DFT results

[TASK] an O vacancy near the interface of amorphous Al2O3 on β-Ga2O3(-201), 6.0 Å into the β-Ga2O3 from interface 1, at a site bonded to 4 Ga (remark: one site in one model; shallow levels aren't counted): stable charge state at E_F = VBM of β-Ga2O3 = 2 e, preferred charge state for Fermi level at CBM (β-Ga2O3) = 0.00 e